| Formula | Space group | Case | Functional | Result |
|---|---|---|---|---|
| SrCuScSe3 | Cmcm | - | r²SCAN | ΔH_f -1.7 eV atom⁻¹ |
| Zn3MoN4 | Pmn21 | - | G0W0 with the Bethe-Salpeter equation (from r2SCAN) | energy of the lowest-lying direct excitonic state at the G₀W₀+BSE level 3.26 eV; computed electron–hole binding energy counted in the optical gap E_opt 0.31 eV |
| monoclinic Ba2Y2O5 | C2/m, #12 | rubidium replacing barium (RbBa) | r2SCAN, against HSE06's band edges | acceptor transition level relative to the valence band maximum 0.86 eV; deepest defect energy level (above the VBM or below the CBM, whichever is closer) 0.86 eV |
| tetragonal Pr5Si3 | I4/mcm, #140 | - | r²SCAN | ΔE for the lowest-energy site swap of two unlike atoms 2.74 eV |
| orthorhombic Ti3GeO8 | C222, #21 | - | an optimally tuned hybrid (PBE-based) | tuned short-range Fock exchange fraction α 22.8 %; spread Ω of the Wannier function used in the optimal tuning 1.06 Å² |
| monoclinic Cu2Ga2Te3Se | C2, #5 | - | HSE06 with spin-orbit coupling where it matters, averaged at 300 K, over all directions | average effective mass of holes with the HSE06 hybrid functional 0.44 m_0 |
| trigonal NiGeTeO6 | P-31c, #163 | - | r2SCAN+U | computed E_gap 2.9 eV |
| monoclinic Nd2NiRu | P2_1/m, #11 | (100) surface | RPBE | RPBE adsorption energy of H -0.74 eV |
| tetragonal Sc4TiN5 | I4/mmm, #139 | (001) surface | the study of adsorption in HSE06+D4 (starting from r2SCAN's structures) | O adsorption energy (HSE06+D4) 0.21 eV |
| BaPtGe | P213 | - | r²SCAN | B_0 73 GPa |
| monoclinic CdSnSbP | Cc, #9 | - | HSE | net magnetization 0.0 μ_B/atom |
| monoclinic CaV2O6 | C2/m, #12 | (10-1) surface | r²SCAN | E_surf 0.6 J m-2 |